H$_{3}$PO$_{4}$-induced Si–O bond scission in Si(OSiH$_{3}$)$_{2}$(CH$_{3}$)–OSiH$_{3}$ (low-k OSG cluster model) in water, 3 additional explicit water molecules, 1 M etchant, associative mechanism by r²SCAN-D4/SMD//B3LYP-D4 (remark: this method missed its lab check; in ωB97M-V/SMD it lies below a neighboring minimum, so is no barrier from that side) => Gibbs energy of activation Δ‡G for TS1 measured from the isolated reactants (formation of the Si-O bond, 25 °C) 77.4 kJ mol⁻¹